{"compound": "SrPbTi₂O₆", "space_group": "Fm3̄m, No. 225", "method": "RPBE", "energy of formation [eV/atom]": -2.54}
{"compound": "CuScAsCl", "space_group": "R3m, No. 160", "method": "PBE+D3(BJ)", "energy of formation [eV/atom]": -0.67}
{"compound": "KYPt₂Bi₂", "space_group": "Pmm2, No. 25", "method": "PBE", "energy of formation [eV/atom]": -0.49}
{"compound": "SrHgPBr", "space_group": "Pmm2, No. 25", "method": "PBE+D3(BJ)", "energy of formation [eV/atom]": -0.94}
{"compound": "ordered Ba₀.₅Ca₀.₅TiO₃", "space_group": "Pmm2, No. 25", "method": "PBE", "remark": "doubtful: it includes the strain energy of another functional's geometry", "energy of formation [eV/atom]": -3.10}
{"compound": "WTiO₄", "space_group": "Cmmm, No. 65", "method": "PBEsol", "remark": "doubtful: it includes the strain energy of another functional's geometry", "energy of formation [eV/atom]": -2.48}
{"compound": "Eu7F12ClBr", "space_group": "P-6", "method": "PBE+U", "energy of formation [eV/atom]": -3.92}
{"compound": "ordered PdNiGe₀.₅Si₁.₅", "space_group": "Pm, No. 6", "method": "PBE", "energy of formation [eV/atom]": -0.46}
{"compound": "SbBN₂", "space_group": "P3̄m1, No. 164", "method": "LDA", "remark": "doubtful: it includes the strain energy of another functional's geometry", "energy of formation [eV/atom]": 0.26}
{"compound": "NbMoAl₄", "space_group": "F222, No. 22", "method": "PBE", "energy of formation [eV/atom]": -0.17}
{"compound": "HgZn2SeTe2", "space_group": "I-4m2", "method": "PET-OMat-S (machine-learned potential)", "energy of formation [eV/atom]": -0.41}
{"compound": "Ag₄SrP₂", "space_group": "R3̄m, No. 166", "method": "MACE-MPA-0 (machine-learned potential)", "energy of formation [eV/atom]": -0.27}
{"compound": "Ba2RuNbO6", "space_group": "P4/mmm", "method": "r²SCAN", "energy of formation [eV/atom]": -2.71}
{"compound": "CuPt-ordered GaP₀.₅As₀.₅", "space_group": "R3m, No. 160", "method": "LAK", "energy of formation [eV/atom]": -0.52}
{"compound": "Li₂Cd₂NP", "space_group": "R3m, No. 160", "method": "PBE+D3(BJ)", "remark": "doubtful: it includes the strain energy of another functional's geometry", "energy of formation [eV/atom]": -0.21}
{"compound": "InGaNAs", "space_group": "R3m", "method": "PBE", "energy of formation [eV/atom]": -0.07}
{"compound": "Ga₃P₂As", "space_group": "P3m1, No. 156", "method": "MACE-MPA-0 (machine-learned potential)", "energy of formation [eV/atom]": -0.40}
{"compound": "Ge₂BiInS₅", "space_group": "P3m1, No. 156", "method": "rev-vdW-DF2", "energy of formation [eV/atom]": -0.46}
{"compound": "Zr₄AlGe", "space_group": "P6̄m2, No. 187", "method": "PET-OMAD-S (machine-learned potential)", "energy of formation [eV/atom]": -0.52}
{"compound": "ZrS₂", "space_group": "Pca2₁, No. 29", "method": "PET-OMAD-S (machine-learned potential)", "energy of formation [eV/atom]": -1.54, "observed": "ZrS2 (P-3m1): formation enthalpy -135.3 kcal/mol (298 K)"}
{"compound": "PrVGe₃", "space_group": "P6₃/mmc, No. 194", "method": "PBE", "energy of formation [eV/atom]": -0.50}
{"compound": "TiMoC", "space_group": "R3m, No. 160", "method": "MACE-MPA-0 (machine-learned potential)", "energy of formation [eV/atom]": -0.46}
{"compound": "NaSnP", "space_group": "P63mc", "method": "PBE+D3(BJ)", "energy of formation [eV/atom]": -0.34}
{"compound": "Fe₂CoNiB₂", "space_group": "Pma2, No. 28", "method": "PBEsol", "energy of formation [eV/atom]": -0.32}
{"compound": "Ge₃As₄", "space_group": "P31c, No. 159", "method": "MACE-MPA-0 (machine-learned potential)", "energy of formation [eV/atom]": 0.11}
{"compound": "InB₃P₄", "space_group": "R3m, No. 160", "method": "rVV10", "remark": "doubtful: it includes the strain energy of another functional's geometry", "energy of formation [eV/atom]": -0.16}
{"compound": "ordered In₀.₄Al₀.₆As₀.₆Sb₀.₄", "space_group": "R3m, No. 160", "method": "MACE-MPA-0 (machine-learned potential)", "energy of formation [eV/atom]": -0.25}
{"compound": "Y₂ScAlO₆", "space_group": "P6̄m2, No. 187", "method": "PBE", "energy of formation [eV/atom]": -3.39}
{"compound": "Fe₇Pt₈Pd", "space_group": "Cmmm, No. 65", "method": "AM05", "remark": "doubtful: it includes the strain energy of another functional's geometry", "energy of formation [eV/atom]": -0.19}
{"compound": "SiTeO₄", "space_group": "Cmmm, No. 65", "method": "PBEsol", "energy of formation [eV/atom]": -1.64}
{"compound": "MoNbN₂", "space_group": "P6̄m2, No. 187", "method": "PW91", "remark": "doubtful: it includes the strain energy of another functional's geometry", "energy of formation [eV/atom]": -0.64}
{"compound": "CsCoNiF₆", "space_group": "Imma, No. 74", "method": "PBE+U", "energy of formation [eV/atom]": -2.51}